DFT results

Crystal	Symmetry	Method	net spin moment [μB/atom]
Mn$_{2}$Ni$_{3}$Ge	P6$_{3}$/mmc	r2SCAN meta-GGA	1.48